Ti5Co3Al2 [P4/mmm] by EAM (force field) (remark: doubtful: it relaxed to a cell whose proportions differ from the given one's by over 8%) => atomic volume 15.5 Å³ per atom
ordered Hf0.25Ti0.75Se2 [P-3m1] by r2SCAN+D3(BJ) => formation energy per atom -1.36 eV atom⁻¹